Calculated properties

When thermal ALD of TiSi₂ on Si/Ti-terminated C54-TiSi₂(131) (axes a < b < c) from TiI₄, then SiH₃N(CH₃)₂ (doses: 10 Pa for 2 s then 100 Pa for 10 s, with 5 s purges) is calculated with a mean-field microkinetic model on RPBE//rev-vdW-DF2 (worse than guessing on published processes) (remark: this model missed its lab check; saturation is unsure, as dense layers rebuild the surface; self-limited growth), the net Si growth per cycle at 300 °C is 2.4 atoms/nm² and the net Ti growth per cycle at 300 °C is 1.2 atoms/nm².
When Os on Ti's site in rutile TiO2 (space group P42/mnm) (net spin 2 μB at charge 0 and 1 μB at charge -1) is calculated with DFT (r2SCAN) (remark: depends on the cell's size; such energies were too low in their lab check), the E_opt (vertical), electron photoionization to the conduction band from charge -1 is 0.72 eV.
When an In atom (with a share of the trapped electrons; neighbours O at 2.07, 2.18, 2.23 and 2.50 Å; nearest metal Ga at 2.60 Å; 3.67 Å from the defect) at interstitial H (charge -1; as a hydroxyl; nearest metals Ga at 2.6 Å, In at 2.7 Å, Ga at 2.8 Å, Ga at 2.9 Å and Ga at 3.2 Å) in a-In-Ga-O (cation ratio In:Ga = 1:5) is calculated with DFT (r2SCAN) (remark: a learned potential made the glass; metals trap two of the electrons, and in HSE06 such forms are almost never as stable as charge +1; includes a lasting rearrangement of the glass), the sphere-projected s population difference for the same atom (defective minus defect-free) is 0.16.
We ran HSE06 on r2SCAN geometries on an O atom (bonded to 1 In, 1 Ga and 1 Zn; 2.90 Å from the defect) at interstitial H (charge +1; as a hydroxyl; nearest metals Ga at 2.4 Å, Ga at 2.6 Å, In at 2.8 Å, In at 3.1 Å and Zn at 3.3 Å) in low-density a-InGaZnO₄ (ρ = 5.24 g/cm³) (remark: such values missed their lab check; a learned potential made the glass; includes a lasting rearrangement of the glass) and found that its ¹⁷O NMR quadrupolar coupling parameter C_Q is 5.37 MHz.
When a single Pb adatom on clean tetragonal W₂N(001) (β-Mo₂N structure) is calculated with rev-vdW-DF2 (remark: the surface is metastable, as it has a lower form), the nearest-neighbour distance to N at the saddle point for the most facile hop is 2.62 Å, the Δz from the clean surface's topmost atom, at the saddle point of the hop with the lowest activation energy is 2.17 Å, the Bader partial charge at the lowest-barrier hop's transition state is 0.16 e and the magnitude of the Hirshfeld atomic spin population N↑ − N↓ of the adatom at the easiest hop's saddle point is 0.00 μB.
We ran hybrid DFT (HSE06) on the point defect Ru_In in zinc blende InP (space group #216) (total magnetic moment 1 μB for q = 0 and 2 μB for q = -1) (remark: such energies were too low in their lab check) and found that its E_opt (vertical), electron photoionization to the conduction band from charge -1 is 0.28 eV and its E_em for hole capture at q = -1 (vertical, if radiative) is 1.07 eV.
When a surface N atom (bonded to 3 Al, and to Ga of the adsorbate; level with the adsorbate-free surface's top heavy atom) beside intact adsorbed GaEt3 on bare AlN(10-10) (coverage 1.08 per nm²) is calculated with PBEsol ΔSCF on r2SCAN+rVV10 geometries (remark: its lab check passed, but had no case like this; at best metastable, as a reacted form is lower), the N 1s core ionization energy (relative to the vacuum level of the surface with no adsorbate, calibrated using one experimental peak) is 401.28 eV and the ΔBE(N 1s) vs. the substrate peak is -0.08 eV.
When the gas-phase reaction between CuI and SiF₂ yielding the insertion product Cu(SiF₂I) is calculated with ωB97X-D3(BJ) (remark: a species has a lower, rearranged form), the 298 K reaction entropy at 1 bar is -147.1 J/(mol K) and the zero-point energy correction to the reaction enthalpy is 6.5 kJ/mol.
When Ir on Ta's site in Ta2AlC (space group P63/mmc) is calculated with DFT (r2SCAN) (remark: not checked against measurements), the solution energy of Ir relative to bulk Ir and bulk Ta is 2.02 eV.
When the point defect Sn_C in 3C-SiC (space group #216) (charge state +3, 3 unpaired electrons, free-carrier scattering neglected) is calculated with HSE06 (partly with r2SCAN force constants) + T-matrix and Boltzmann transport (remark: the same calculation in r2SCAN missed its lab check on dopants that give free carriers; the defect's scattering is probably a little low; leaves out scattering by the defect's spin or reorientation; may not be converged in the phonon mesh; rough, as it's largely extrapolated to long waves; from a small supercell, whose images affect the defect strongly), the κ_lat(300 K) at a defect concentration of 1×10²¹ cm⁻³ is 50.6 W/(m·K).
We ran r2SCAN+rVV10 on the reaction H2O → OH* + H* (dissociative adsorption) on bare Si(100), with buckled dimers (p(2×2)) (1.18 nm² cell) and found that its zero-point vibrational energy (ZPVE) correction to the barrier from the adsorbed state is -0.15 eV, its ΔZPE‡ relative to the separated reactants is -0.04 eV and its zero-point correction to the adsorption energy of the unreacted molecule is 0.11 eV.
We ran harmonic transition-state theory on optB88-vdW//rev-vdW-DF2 on the reaction CH3CH2I* → CH3CHI* + H* on Ir(111) precovered with 2.9 CH2CHCH2 per nm² (1.03 nm² cell) (remark: the same calculation in rev-vdW-DF2 missed its lab check on clean surfaces' barriers; the layer rearranges into a higher form than its reference, and a lower one may exist; any barrier to entering the layer is left out) and found that its base-10 logarithm of the reaction probability per incident gas molecule at 300 °C, if not blocked by the layer is -6.7.
When one HF molecule in amorphous SiO2 of ordinary density, built by bond switching (at one cell's bottleneck, in a ring of 8 Si and 8 O atoms, centred 1.98 Å from the nearest atom of the undisturbed glass, closest contact H to O 1.60 Å, at the transition state) is calculated with r2SCAN+rVV10 (remark: the glass is a bond-switching model), the atoms-in-molecules (AIM) net molecular charge is -0.05 e, the intramolecular bond length is 0.951 Å, the largest atomic displacement u_max (glass atoms only) is 0.53 Å and the strain energy stored in the glass is 0.33 eV.
When the point defect Siᵢ in BN (space group #216) (in the energetically most favorable arrangement on its migration route) is calculated with DFT (r2SCAN) (remark: not checked against measurements), the lowest principal value of the force dipole tensor at defect charge q = 0 (positive when it dilates the crystal) is 25.7 eV, the intermediate principal elastic dipole component, charge 0 (sign convention: positive = expansive) is 39.2 eV and the P_1 in the 0 charge state (elastic dipole principal values ordered P_1 ≥ P_2 ≥ P_3, positive for dilatation of the crystal) is 67.2 eV.
When the etch step CH2F2(g) → CH2F (on 1 As) + F (on 1 Ga) (CH2F2 breaking its C-F bond) on adsorbate-free In₀.₅Ga₀.₅As(110) (simulation cell of 1.46 nm²) is calculated with r2SCAN+rVV10 (remark: not checked against measurements; the alloy is an ordered stand-in), the E_a (from the adsorbed state) is 0.82 eV, the transition-state energy minus the sum of the isolated reactant energies is 0.41 eV, the reverse barrier is 1.40 eV and the overall barrier height (largest energy of any state relative to any preceding state) is 0.82 eV.
We ran r2SCAN+rVV10 on a single Nb adatom on bare WC(0001), ending in W and found that its nearest-neighbour distance to W at the saddle point for the most facile hop is 2.53 Å, its Δz from the clean surface's topmost atom, at the saddle point of the hop with the lowest activation energy is 2.03 Å, its Bader partial charge at the lowest-barrier hop's transition state is 0.33 e and its magnitude of the Hirshfeld atomic spin population N↑ − N↓ of the adatom at the easiest hop's saddle point is 0.84 μB.
When the recoil ejection of H from the surface of Si₀.₅Ge₀.₅(100) with OH on each dimer's Si and H on its Ge, alternating sides along the row (1.22 nm² slab at 0 K, H launched along the outward normal from 0.64 Å below the top atom, 1 bond to substrate Ge) is calculated with DFT (r2SCAN) (remark: not checked against measurements), the E_removal (neutral H to infinite separation, unrelaxed) is 3.15 eV.
We ran binary-encounter-Bethe (BEB) theory on G0W0 levels//ωB97X-D3(BJ) on gaseous Si(GeH3)(NMe2)3 (name: tris(dimethylamino)(germyl)silane) (remark: this method missed its lab check) and found that its maximum total electron ionization cross section σ_max is 34.2 Å².
When bilayer GaS (parallel orientation) at sliding coordinate 0.5 (0 = AbbA BccB, 1 = AbbA CaaC) (vertical pressure P_z = 8 GPa, site labels in bottom-up order, uppercase anions) is calculated with DFT-LDA (remark: not checked against measurements), the energy (enthalpy) referenced to the AbbA BccB stacking is 76.33 meV per unit cell and the distance from the top atomic plane of the lower layer to the bottom atomic plane of the upper layer is 2.546 Å.
When the decomposition of MoCl₄* into MoCl₃* and Cl* over the Mo/Si-terminated (110) facet of MoSi₂ in its tetragonal phase is calculated with RPBE//rev-vdW-DF2, the activation energy from the adsorbed reactant is 0.57 eV and the E_TS − E(gas-phase reactant) is -2.51 eV.
We ran hybrid DFT (HSE06) on the point defect Rh_Zn in Zn₄SeS₃ (space group #215) (chemically ordered alloy) and found that its PL band width W(300 K) for hole capture by the -1 state is 0.36 eV.
When Ce-doped wurtzite Zn₀.₆₇Mg₀.₃₃O with Ce on 2.08% of cation sites and charge-compensating vacancies on 2.08% of cation sites (zero external stress, single Zn₃₀Mg₁₆CeO₄₈ SQS cell, concerted ferroelectric switching via layered hexagonal geometry) is calculated with r2SCAN+rVV10, the volume per cation site (TS) is 22.58 Å^3, the c/a ratio in the transition-state geometry is 1.331 and the calculated energy gap (at the transition state) is 1.59 eV.
When an O atom (bonded to 1 In and 2 Ga; 2.59 Å from the defect) at an O vacancy holding one H (charge -1; as H on metal; the missing O was bonded to 1 In and 3 Ga; nearest metals Ga at 1.8 Å, Ga at 2.0 Å, In at 2.5 Å, Ga at 2.5 Å and Ga at 3.1 Å) in amorphous 1:4:1 indium-gallium-zinc oxide is calculated with DFT (r2SCAN) (remark: not checked against measurements; a learned potential made the glass; metals trap two of the electrons, and in HSE06 such forms are almost never as stable as charge +1; without the cell's charged background, about 0.2 eV higher per unit of positive charge; with the core hole its sign may differ), the initial-state O 1s binding energy relative to the average for oxygen in the defect-free film is 0.01 eV and the initial-state ΔBE(O 1s) vs. the same atom without the defect is 0.02 eV.
When [Al(C₈H₄O₄)(H₂O)₄]+ in water (octahedral, singlet, ligand bound by 2 carboxyl O; ligand, in any protonation state: phthalate) is calculated with B3LYP-D4/C-PCM with no outer waters, the highest ν_harm is 3810 cm⁻¹.